Formula & Space group & Case & Theory & Remark & Result \\
\hline
gallium nitride GaN & - & Pd substitutional on Ga (PdGa), charge state 0, 3 unpaired spins & r2SCAN meta-GGA & - & palladium–nitrogen distance for the 4 closest nitrogen neighbors 2.10 Å; Pd–N stretching force constant for the 4 nearest N neighbors 6.3 eV/Å² \\
4H-SiC & P63mc & N on C's site next to O on C's site, on the hexagonal site of C and the quasi-cubic site of C, net spin 0 μB at charge +1 and 1 μB at charge 0, in a metastable form at charge +1 & DD-r²SCAN & one charge is never the lowest (negative U); such values missed their lab check & Franck–Condon relaxation energy in charge state +1 after a vertical transition from charge state 0 1.02 eV; S (q = +1, from the q = 0 geometry) 22; ħΩ (charge +1, +1/0 configuration coordinate) 44 meV; ħΩ (charge 0, +1/0 configuration coordinate) 36 meV; emission linewidth at 0 K for hole capture by the 0 charge state 0.36 eV \\
V at the fcc Cu Σ5 (310)[001] symmetric tilt GB & - & solute swapped for a Cu atom 3.3 Å from the plane of the boundary, one per 0.81 nm² of boundary area & r2SCAN meta-GGA & this method missed its lab check & segregation energy ΔE$_{seg}$ from a bulk Cu substitutional site (negative if bound) 0.00 eV \\
monoclinic HfO$_{2}$ & - & Y-H pair ($\mathrm{Y_{Hf}}$–$\mathrm{H_{i}}$), charge -1, spin 1/2, about C1 symmetry, nucleus: Y with 7 O at 2.15 to 2.35 Å and 1 H at 2.73 Å, part of the defect, 4.23 Å from the atom with the most spin & r²SCAN on HSE06 geometries & hardly checked against measurements for such a metal; this charge is never the stable one; the isotropic part lacks core polarization & ⁸⁹Y Fermi contact coupling a$_{iso}$ 0.03 MHz; ⁸⁹Y dipolar hyperfine coupling constant T (A∥ = A$_{iso}$ + 2T) -0.03 MHz \\
H$_{2}$O$_{2}$(ads) on clean Al(111) & - & coverage 0.91 per nm², reacted: split into OH2 (on Al) and O (on Al), 1 O-O and 1 O-H bonds opened and 1 O-H bond formed & vdW-DF2 & the same calculation in r2SCAN+rVV10 missed its lab check & reactive adsorption energy relative to the gas-phase molecule (negative = exothermic) -6.11 eV \\
hydroxylated rutile SnO2(110), with 4.7 terminal OH and 4.7 bridging OH per nm² & - & reaction O-H* + ZnMe2 → O-ZnMe* + CH4 (first ligand exchange), 1.29 nm² cell & transition-state theory on RPBE//r²SCAN+rVV10 & r2SCAN+rVV10 missed its lab check on barriers; sensitive to the slab's thickness & log10 of the reaction rate per free site in s⁻¹ from the gas at 1 Torr and 100 °C -9.7; log10 of the reaction rate per free site in s⁻¹ from the gas at 1 Torr and 200 °C -7.4; log10 of the reaction rate per free site in s⁻¹ from the gas at 1 Torr and 300 °C -5.9; log10 of the reaction rate per free site in s⁻¹ from the gas at 1 Torr and 400 °C -4.8 \\
amorphous multicomponent oxide with In, Ga and Zn cations in a mole ratio of 4:2:3 & - & Zn atom (bonded to 4 O; 2.92 Å from the defect) at an O vacancy with one H 3.5 Å away (charge -1; as H on metal; the missing O was bonded to 3 In and 1 Zn; the metals nearest to the vacant site are In at 1.9 Å, In at 2.2 Å, In at 2.2 Å, In at 2.4 Å and Zn at 2.9 Å) & r2SCAN meta-GGA & such values missed their lab check; a learned potential made the glass; it may ionize in a larger cell; metals trap two of the electrons, and in HSE06 such forms are almost never as stable as charge +1 & ⁶⁷Zn quadrupolar coupling constant C_Q 17.6 MHz; EFG asymmetry parameter η 0.84 \\
surface-hydroxylated (111)-oriented MgO with 13.1 OH/nm² in bridging positions, modified by adsorption of 6.6 HCl/nm² & - & 0.92 nm² surface cell & r²SCAN+rVV10 & a rebuilt layer, which a real surface needn't reach & mean Bader charge of added H bonded to 1 O 0.61 e; mean bonded H-O interatomic distance, added H attached to 1 O 0.980 Å \\